First-principles data

amorphous ternary oxide containing indium and zinc in a mole ratio of 5 to 1, O atom (of a hydroxyl; neighbours Zn at 2.04 Å (which has 5 O), In at 2.23 Å (5 O), In at 2.36 Å (6 O); H at 0.992 Å; 0.99 Å from the defect) at interstitial H (charge +1; as a hydroxyl; nearest metals Zn at 2.4 Å, In at 2.6 Å, Zn at 2.7 Å, In at 2.7 Å and In at 2.8 Å)
functional: LAK on r2SCAN geometries
remark: such values missed their lab check; a learned potential made the glass
¹⁷O quadrupolar coupling constant C_Q: -4.76 MHz
EFG asymmetry parameter η: 0.57

4H-SiC, Mg_Si-Fᵢ associate, Si_h site, net magnetic moment 0 μB at q = -1 and 1 μB at q = -2, not the lowest-energy form but a metastable one at q = -1
functional: HISS
remark: a lower electronic state was found; one charge is never the lowest (negative U); one vibration describes it poorly; such values missed their lab check
Huang–Rhys factor S for relaxation in charge state -1 from the geometry of charge state -2: 49
effective vibrational energy ħΩ of the charge -1 state along the -1/-2 configuration coordinate: 40 meV
effective vibrational energy ħΩ of the charge -2 state along the -1/-2 configuration coordinate: 47 meV

CH₂CHCHC adsorbed on the Al-terminated Ni₂Al₃(101̄1) surface
functional: rev-vdW-DF2
remark: this method missed its lab check
ΔE_form (ref. CH₄(g) and H₂(g)): 3.34 eV

layered hexagonal (held flat) Al0.75Sc0.25N with O on 6.25% of the anion sites and compensating vacancies on 2.08% of the cation sites, clamped to the wurtzite phase's (0001) plane at -3% biaxial strain, one quasi-random Al35Sc12N45O3 cell
functional: HSE06 on r2SCAN+rVV10 geometries
remark: not checked against measurements
anion-aligned VBM shift from the wurtzite film: 1.05 eV
anion-aligned CBM shift from the wurtzite film: -0.33 eV

otherwise clean GaP(001)-2×4, mixed-dimer model, reaction AsH2C(CH3)3(g) + Cl* → AsHC(CH3)3* + HCl(g) (exchange with a surface group; the molecule's H atom bonds to the surface group's Cl atom, and the rest of the molecule stays on the surface) at a surface Ga atom, H adsorbed on a neighboring P atom, simulation cell of 2.36 nm²
functional: HSE06-D3(BJ)//r2SCAN+rVV10
remark: not checked against measurements; the barrier may be largely the molecule's release from another site
forward barrier from the adsorbed state: 1.17 eV
barrier height measured from the separated reactants: -0.10 eV
reverse barrier height measured from the adsorbed product state: 0.24 eV
largest energy rise from any state to any later state along the reaction coordinate, including product desorption: 1.39 eV

reconstructed OH-terminated amorphous InGaZnO₄ after substitution of OH by Cl at an areal density of 6.9 nm⁻², recoil ejection of ZnCl from the surface, kick away from the surface along its normal, on ZnCl as a whole incl. bridging ligands, 3 Zn-O, 1 Zn-Cl and 2 Cl-Zn anchoring bonds, Zn 1.70 Å below the topmost atom, 1.16 nm² cell, 0 K
functional: r2SCAN molecular dynamics
remark: not checked against measurements; a learned potential made the glass
outward E_kin of ZnCl after escape (estimate for 13.2 eV recoil): 0.68 eV

gas-phase insertion Ti(CH3)2Cp2 + SiH2 → Ti(SiH2CH3)(CH3)Cp2
functional: r2SCAN-D4//ωB97X-D3(BJ)
remark: the same calculation in ωB97M-V missed its lab check on transition metals' reaction enthalpies
enthalpy change of the reaction at 298 K: -293.9 kJ mol⁻¹

MoC (P-6m2), Ti migration by the interstitial mechanism
functional: PBEsol on r2SCAN geometries
remark: not checked against measurements
migration energy in the (001) plane: 2.22 eV
migration barrier in all three dimensions: 2.99 eV
transition-state solution energy of Ti, highest saddle, vs. elemental bulk Ti: 9.16 eV
E_int − E_min, with E_int for the true interstitial and E_min for the lowest-energy form, on a host site: 0.00 eV
direct interstitial hopping barrier (no intermediate substitutional configuration): 2.22 eV

amorphous ternary oxide containing indium and gallium in a mole ratio of 3 to 1, O atom (bonded to 3 In; 3.56 Å from the defect) at interstitial H (charge -1; as H on metal; nearest metals Ga at 1.6 Å, In at 2.4 Å, In at 3.1 Å, In at 3.3 Å and Ga at 3.6 Å)
functional: r²SCAN
remark: not checked against measurements; a learned potential made the glass; usually not the lowest form at this charge; includes a lasting rearrangement of the glass; without the cell's charged background, about 0.2 eV higher per unit of positive charge; with the core hole its sign may differ
initial-state ΔBE(O 1s) vs. the O mean in the defect-free film: -0.30 eV
initial-state O 1s core-level binding energy shift relative to the same atom in the defect-free structure: 0.15 eV

gaseous AsMe2(OtBu), name: (tert-butoxy)dimethylarsine
functional: PBE0-D3(BJ)//ωB97X-D3(BJ)
remark: not checked against measurements
IE_v: 8.33 eV
adiabatic ionization energy: 7.81 eV

amorphous HfO₂ surface at a coverage of 6.7 OH per nm², surface O atom (bonded to H and Hf, and to Ge of the adsorbate; 0.1 Å below the adsorbate-free surface's top heavy atom; one of 2 alike) beside intact adsorbed GeCl4, adsorbed at a surface density of 0.84 × 10¹⁴ per cm²
functional: r2SCAN ΔSCF on r2SCAN+rVV10 geometries
remark: its lab check passed, but had no case like this; one small patch, and a learned potential made the glass; at best metastable, as a reacted form is lower
O 1s BE (vs. E_vac of the adsorbate-free surface, one-point calibration to experiment): 536.69 eV
O 1s binding energy shift relative to the substrate peak: 2.34 eV
initial-state component of the O 1s binding energy shift with respect to the substrate line: 1.29 eV
ΔBE_final(O 1s) vs. substrate peak: 1.05 eV

tetragonal Hf₀.₅Zr₀.₅O₂ (P42/nmc) doped with carbon on 3.12% of the anion sites, charge-balanced by oxygen vacancies on 3.12% of the O sites, stress-free, Hf₁₆Zr₁₆C₂O₆₀ SQS supercell, one configuration
functional: r²SCAN
remark: the same calculation in r2SCAN+rVV10 missed its lab check
energy above the polar orthorhombic phase (Pca2_1): 8.8 meV per formula unit

breaking of the silicon-silicon bond in Si(SiH₃)F₂-SiH₃ (a molecular model of silicon) by the OH⁻ ion in water, 1 explicit waters beyond the reactants, c(etchant) = 1 mol/L, associative
functional: PBE0-D3(BJ)/SMD//B3LYP-D4
remark: this method missed its lab check; with so few waters the separated reactants lie too high, so the etchant seems too reactive
relative Gibbs energy of the pre-reactive complex (25 °C, separated reactants as zero): 29.4 kJ mol⁻¹
ΔGIM relative to the sum of the isolated reactants (adduct intermediate, T = 25 °C): -78.3 kJ mol⁻¹
ΔG(TS2) vs. separated reactants (Si-Si breaks, H transfer, 25 °C): -38.9 kJ mol⁻¹
ΔG of the product complex vs. separated reactants (25 °C): -168.3 kJ mol⁻¹

one N atom replacing one O atom in amorphous In-Ga-Zn oxide (In:Ga:Zn atomic ratio 2:2:1), in place of an O atom that had two Ga neighbors at 1.85 and 1.86 Å and one In neighbor at 2.25 Å
functional: HSE06 (relaxed in HSE06)
remark: a learned potential made the glass; not checked against measurements, and a related check on crystals missed; one site in one model; includes a lasting rearrangement of the glass
(+1/−1) defect level above the top of the valence band: 1.92 eV

CH₃C(O)CHC(CH₂)O* → CH₂C(O)CHC(CH₂)O* + H* on the Sc/Si-terminated ScSi(010) surface (lattice constants c < a < b)
functional: harmonic transition-state theory on RPBE//rev-vdW-DF2
decadic logarithm of the forward rate coefficient in s⁻¹ at 200 °C: 3.2
decadic logarithm of the forward rate coefficient in s⁻¹ at 300 °C: 4.8
decadic logarithm of the forward rate coefficient in s⁻¹ at 400 °C: 5.9
log10 kb (s⁻¹ per site, unit coverages) at 300 °C: 4.9

first transition state in the aqueous oxidation of the Si-H bond of Si(SiH3)F2-H (a cluster model of silicon) by H2O2 with HF, 3 further explicit waters, etchant at 1 mol/L, its parts already together, multistep oxidation; at this point: Si-O forms and H transfer
functional: B3LYP-D4/C-PCM
length of the Si–H bond to the leaving group: 1.483 Å
magnitude of the imaginary vibrational frequency: 388 cm⁻¹
Si-O distance (forming bond): 1.934 Å
angle between the incoming and leaving groups at the reaction center: 81 degrees

TaN(001)/a-Al₂O₃/TaN(001) stack with 4.8 extra O atoms per nm², O atom (bonded to 1 Ta at 1.86 Å and 1 Al at 1.91 Å with an angle of 109°; bonded to the added Ta; 4.1 Å into the amorphous Al2O3 from the electrode's outer plane) at Ta on Al's site (2.4 Å into the amorphous Al2O3 from the electrode's outer plane) in a stack
functional: PBEsol ΔSCF on r2SCAN geometries
remark: atoms' shifts narrowly missed their lab check; one small model of the interface; the stack has a lower, rebuilt form
O 1s CLS vs. the same atom with the defect absent: -0.18 eV
O 1s core-level shift in the initial-state approximation, with respect to the same atom in the absence of the defect: 0.62 eV
O 1s chemical shift due to final-state effects, relative to the same atom in the defect-free system: -0.80 eV

Si₀.₅Ge₀.₅(100)(2×1) surface with one chlorine atom bonded to each end of every dimer, C atom (in C4H10Ga; bonded to 3 H and C; one of 2 alike) of reacted GaEt3 (split into C4H10ClGa (with Cl from the slab, on Cl) and C2H5 (on Ge)), adsorbed at a surface density of 0.82 × 10¹⁴ per cm²
functional: r2SCAN+rVV10
remark: one random arrangement of the alloy; other products may be lower
carbon–hydrogen bond length: 1.09 Å
C-C bond distance: 1.53 Å
z coordinate relative to the highest non-hydrogen atom of the slab without adsorbate: 2.8 Å

monolayer H-MoTe2 on a polar monolayer of CuGaP2Se6, √3×√3 on 1×1 cells, rotated by 30°, the polar layer strained to fit, the polar layer's dipole away from H-MoTe2, which lies on its side without the Cu
functional: rev-vdW-DF2 with spin-orbit coupling
remark: not checked against measurements; the polarity is only the starting one, as the polar layer doesn't keep both
valence band offset (H-MoTe2's edge minus the polar layer's): 0.012 eV
valence band edge of H-MoTe2 relative to the vacuum below the polar layer: -4.944 eV
conduction band offset (H-MoTe2's edge minus the polar layer's): 0.462 eV
conduction band edge of H-MoTe2 relative to the vacuum below the polar layer: -3.915 eV

first-order saddle point on the gas-phase ligand-exchange pathway from SnH(CH₃)₃ + SiH₄ to SnH₂(CH₃)₂ + SiH₃CH₃, along the singlet reaction coordinate
functional: ωB97X-D3(BJ)
magnitude of the imaginary vibrational frequency: 438 cm⁻¹
Sn–Si distance for the extra bond between the two reactants: 2.89 Å
Sn-Si Mayer bond order (extra bond between the reactants): 0.30
Hirshfeld charge of the first reactant fragment: 0.11 e

(0001) surface of α-Al₂O₃, hydroxylated with 15.3 bridging OH per nm², reaction O-AlMe(OiPr)* + O → O-Al(OiPr)(CH2)* + OH (hydrogen abstraction by a radical; following O-H* + AlMe2(OiPr) → O-AlMe(OiPr)* + CH4; the grafted Al is bonded to one O and one OH of the surface), A_cell = 1.37 nm²
functional: r2SCAN+rVV10
ZPE correction to the reaction energy from separated reactants to separated products: -0.12 eV

an O vacancy with added N near the interface of amorphous Hf0.5Zr0.5O2 on amorphous SiO2, 1.2 Å into the amorphous Hf0.5Zr0.5O2 from interface 1
functional: HSE
remark: one site in one model; a metastable level; the defect moves or rebonds away from this site; includes a wider rearrangement of the stack; its depth differs with its charge; this method missed its lab check
Et − Ev (+3/+2), a-Hf₀.₅Zr₀.₅O₂: 2.86 eV
Et − Ev (+2/+1), a-Hf₀.₅Zr₀.₅O₂: 2.48 eV

Cl-terminated Si(100)-(2×1), one Cl per dimer atom, etch step (*Si)2(*SiCl)SiCl + Cl(g) → (*Si)(*SiCl)SiCl2 + *Si• (Cl• breaking the Si-Si back bond; biaxially strained by +2%), 1.23 nm² slab cell
functional: r2SCAN+rVV10
remark: the saddle may be that of another motion; without the halogen atom's spin-orbit coupling
zero-point energy correction to the transition-state energy, relative to the separated reactants: 0.01 eV

InGaZnO4 (R3m) with Ge on 4% of the Zn sites (4.9×10²⁰ cm⁻³), crystal with Ga and Zn in separate layers, periodic array of neutral dopants, at the undoped r2SCAN lattice, site symmetry 3m
functional: r²SCAN
remark: not checked against measurements
average distance from Ge to its nearest neighbors: 1.800 Å
minimum nearest-neighbor bond length d_min of Ge: 1.798 Å
longest bond length around Ge: 1.804 Å
Ge displacement from the substitutional site: 0.02 Å
mean bond distance between the atom to be replaced and its first neighbours in the perfect host crystal: 1.987 Å

reaction 2 Co(acac)2(g) + 7 SiCl4(g) → Co2Si(s) + 6 SiCl2(g) + 6 C2H2(g) + 8 CO(g) + 16 HCl(g), acac: acetylacetonate
functional: r2SCAN+rVV10//rev-vdW-DF2
remark: this method missed its lab check, putting depositions too far uphill
electronic energy change of the reaction, ΔE: 51.82 eV
ΔrG at 200 °C, pi = 1 bar for every gas: 28.42 eV
ΔrG at 300 °C, pi = 1 bar for every gas: 24.17 eV
ΔrG at 400 °C, pi = 1 bar for every gas: 19.93 eV

S segregated to the Σ3 (111)[11̄0] symmetric tilt GB in body-centred cubic W, interstitial site, solute coverage 2.87 atoms/nm²
functional: LAK + Landauer transport
remark: the same calculation in r2SCAN missed its lab check on pure metals' clean boundaries; the functionals differ widely on the added resistance; may not be converged
excess specific resistance relative to the clean boundary: -0.2 fΩ m²
area-normalized resistance: 1.47 fΩ m²
⟨R⟩, average electron reflection probability: 52.0 %
Landauer conductance per unit cross-sectional area: 0.3534 ×10¹⁵ S/m²

GaAs, C_As-Sn_Ga associate, minimum-energy configuration at every charge state
functional: HSE
relaxation volume in charge state 0: -17.6 Å^3
rate of change of formation energy with (001) in-plane biaxial tensile strain at charge 0: 91 meV/%
rate of change of the formation energy with uniaxial-stress tensile strain along [110], q = 0, lowest value over orientations: 42 meV/%
highest slope of formation energy vs. tensile strain among defect orientations, uniaxial stress along [110], charge 0: 48 meV/%

(1̄11)-oriented HfF₄ surface, reaction Hf* + F* + Hacac(g) → Hf(acac)* + HF(g) at a top Hf atom (originally bonded to 6 F), 1.78 nm² slab cell
functional: ωB97M-V//r2SCAN+rVV10
remark: not checked against measurements
ΔE_rxn for the ligand-uptake step: -0.95 eV

hexagonal La₂O₃, Y_La-V_O associate, charge -1, spin 1/2, on the O site with 6 La at a mean 2.73 Å, about C1 symmetry, nucleus: La with 7 O at 2.31 to 2.76 Å, 3.96 Å from the atom with the most spin
functional: DD-PBE0 on HSE06 geometries
remark: this charge is never the stable one; the defect's images may have set the spin's place; the isotropic part lacks core polarization
isotropic HFCC for lanthanum-139: 15.9 MHz
axial component T of the ¹³⁹La A-tensor (A∥ = a_iso + 2T): 0.29 MHz

the reaction Ir(CH2CHCHCH2)(Cp)* → Ir(Cp)* + CH2CHCHCH2* on Ir(100)
functional: rev-vdW-DF2
remark: this method missed its lab check; the path may rise further; only an estimate, as no saddle converged
Ea from the adsorbed reactant: 1.67 eV
ETS − E(gas-phase reactant): 0.18 eV

rhombohedral LaAlO3 (R-3c), vanadium (V, which isn't a vacancy) on Al's site, in its lowest form at each charge
functional: HSE
remark: rough, as the host's stress is far from linear; the supercell may bias an open shell's anisotropy; not checked against measurements
rate of change of formation energy with (001) in-plane biaxial tensile strain at charge 0: -144 meV/%
rate of change of the formation energy with uniaxial-stress tensile strain along [100], q = 0, lowest value over orientations: -40 meV/%
highest slope of formation energy vs. tensile strain among defect orientations, uniaxial stress along [100], charge 0: -24 meV/%

amorphous ternary oxide containing indium and gallium in a mole ratio of 1 to 5, O atom (neighbours Ga at 1.79 Å (which has 4 O), In at 2.00 Å (4 O); 2.5 Å from the defect) at an O vacancy (charge +2; the missing O was bonded to 4 Ga; nearest metals Ga at 2.2 Å, Ga at 2.3 Å, Ga at 3.1 Å, Ga at 3.1 Å and Ga at 3.1 Å)
functional: LAK ΔSCF on r2SCAN geometries
remark: not checked against measurements; a learned potential made the glass; includes a lasting rearrangement of the glass; without the cell's charged background, about 0.2 eV higher per unit of positive charge
O 1s BE shift vs. mean O BE of the defect-free film: -0.98 eV